Simulation summary

crystal	space group	case	functional	RPBE formation energy with respect to the mixture of competing phases [meV/atom]
ScCoSi₂	#63	compare: mixture	RPBE against the same mixture	55
Sc₂ZrIn	#123	compare: mixture	RPBE against the same mixture	44
Na₂Mg₂Br₃Cl₃	#146	compare: mixture	RPBE against the same mixture	69
CaY₅As₄	#164	compare: mixture	RPBE against the same mixture	39
LuAl₂Si₂	#164	compare: mixture	RPBE against the same mixture	27
Nd3ZrSb5	P63/mcm	compare: mixture	RPBE against the same mixture	35
Li₂AuSb	#216	compare: mixture	RPBE against the same mixture	1
ScTiPt₂	#225	compare: mixture	RPBE against the same mixture	110
NaMg₂Pd₂Pt	#123	compare: mixture	RPBE against the same mixture	31
SrIn3	P63/mmc	compare: mixture	RPBE against the same mixture	11